Formula & Case & Method & Remark & ε$_{vert}$(-1→-2) − E$_{VBM}$(InP) [eV] & Lattice relaxation energy following the vertical -1 → -2 transition [eV] & ε$_{vert}$(-2→-1) − E$_{VBM}$(InP) [eV] & Lattice relaxation energy following the vertical -2 → -1 transition [eV] & ΔQ (-1/-2) [amu^½ Å] \\
\hline
P-on-In defect near the interface of Al$_{2}$O$_{3}$ on an In-terminated InP(001) substrate & d = 0.4 Å from interface 1 on the InP side, upper InP (001) face with cation termination contacting Al$_{2}$O$_{3}$, 3×O + 2×P coordination & HSE06 & one site in one model; one charge is only metastable; this method missed its lab check; includes rebonding & 2.08 & 0.56 & 0.63 & 0.88 & 10.8 \\